DFT results

Cu2 Hf1 Mg1 (Fm-3m) | r2SCAN meta-GGA | shear modulus of elasticity: 58.8 GPa | Young's modulus E: 151 GPa | Poisson's ratio σ: 0.28 | ρ: 8.76 g/cc | incompressibility K: 116 GPa | universal anisotropy index A^U: 0.67
Au2 Co1 Zn8 (Immm) | r2SCAN meta-GGA | shear modulus of elasticity: 30.8 GPa | Young's modulus E: 84.6 GPa | Poisson's ratio σ: 0.37 | ρ: 10.1 g/cc | incompressibility K: 107 GPa | universal anisotropy index A^U: 3.2
Se4 Ta1 (P4/mcc) | r2SCAN meta-GGA | shear modulus of elasticity: 38.8 GPa | Young's modulus E: 94.4 GPa | Poisson's ratio σ: 0.21 | ρ: 7.20 g/cc | incompressibility K: 55.2 GPa | universal anisotropy index A^U: 0.52
Nb2 Ni1 Rh3 (Cmmm) | r2SCAN meta-GGA | shear modulus of elasticity: 88.1 GPa | Young's modulus E: 236 GPa | Poisson's ratio σ: 0.34 | ρ: 10.6 g/cc | incompressibility K: 246 GPa | universal anisotropy index A^U: 0.28
Nb5Al (Cmmm) | r2SCAN meta-GGA | shear modulus of elasticity: 51.2 GPa | Young's modulus E: 139 GPa | Poisson's ratio σ: 0.36 | ρ: 7.71 g/cc | incompressibility K: 167 GPa | universal anisotropy index A^U: 0.34
B2 Nd1 Os2 (Fddd) | r2SCAN meta-GGA | shear modulus of elasticity: 65.8 GPa | Young's modulus E: 178 GPa | Poisson's ratio σ: 0.36 | ρ: 12 g/cc | incompressibility K: 205 GPa | universal anisotropy index A^U: 0.79
Al1 Hf1 Mo1 (Imma) | r2SCAN meta-GGA | shear modulus of elasticity: 83.6 GPa | Young's modulus E: 214 GPa | Poisson's ratio σ: 0.28 | ρ: 9.53 g/cc | incompressibility K: 163 GPa | universal anisotropy index A^U: 0.16
Ca1 La1 Pt2 Zn4 (Amm2) | r2SCAN meta-GGA | shear modulus of elasticity: 22.1 GPa | Young's modulus E: 59.6 GPa | Poisson's ratio σ: 0.35 | ρ: 8.83 g/cc | incompressibility K: 55.1 GPa | universal anisotropy index A^U: 4.3
Cd1 Mg14 O16 Zn1 (P4/mmm) | r2SCAN meta-GGA | shear modulus of elasticity: 119 GPa | Young's modulus E: 289 GPa | Poisson's ratio σ: 0.21 | ρ: 4.17 g/cc | incompressibility K: 166 GPa | universal anisotropy index A^U: 0.17
Pt1 Ta2 V3 (P6₃/mmc) | r2SCAN meta-GGA | shear modulus of elasticity: 103 GPa | Young's modulus E: 270 GPa | Poisson's ratio σ: 0.31 | ρ: 13 g/cc | incompressibility K: 234 GPa | universal anisotropy index A^U: 0.06
In1 Rh2 Y6 (Immm) | r2SCAN meta-GGA | shear modulus of elasticity: 29.3 GPa | Young's modulus E: 76.6 GPa | Poisson's ratio σ: 0.30 | ρ: 5.99 g/cc | incompressibility K: 65.0 GPa | universal anisotropy index A^U: 0.09
Y2CoIr3 (R-3m) | r2SCAN meta-GGA | shear modulus of elasticity: 73.7 GPa | Young's modulus E: 195 GPa | Poisson's ratio σ: 0.32 | ρ: 13 g/cc | incompressibility K: 182 GPa | universal anisotropy index A^U: 0.41
As2 Ba5 O1 Se1 (Cmc2₁) | r2SCAN+rVV10 | shear modulus of elasticity: 16.5 GPa | Young's modulus E: 42.3 GPa | Poisson's ratio σ: 0.28 | ρ: 5.15 g/cc | incompressibility K: 30.9 GPa | universal anisotropy index A^U: 0.60
Co1 Cu1 Ga2 (P4/mmm) | r2SCAN meta-GGA | shear modulus of elasticity: 54.4 GPa | Young's modulus E: 146 GPa | Poisson's ratio σ: 0.34 | ρ: 8.73 g/cc | incompressibility K: 149 GPa | universal anisotropy index A^U: 1.3
Br1 Ho1 Mo1 O4 (P-1) | r2SCAN meta-GGA | shear modulus of elasticity: 25.7 GPa | Young's modulus E: 66.1 GPa | Poisson's ratio σ: 0.29 | ρ: 5.48 g/cc | incompressibility K: 50.4 GPa | universal anisotropy index A^U: 2.0
rutile ZnF2 (P42/mnm) | r2SCAN meta-GGA | shear modulus of elasticity: 37.5 GPa | Young's modulus E: 102 GPa | Poisson's ratio σ: 0.36 | ρ: 4.96 g/cc | incompressibility K: 115 GPa | universal anisotropy index A^U: 2.0; vs measured: shear modulus = 39.33 GPa (rutile, 298 K, Hill average of single-crystal constants, ultrasonic pulse), Poisson's ratio = 0.334 (rutile, 296 K, Hill average from single-crystal elastic constants, ultrasonic pulse), density = 4.84 g/cm³ (tetragonal), bulk modulus = 105.2 GPa (adiabatic)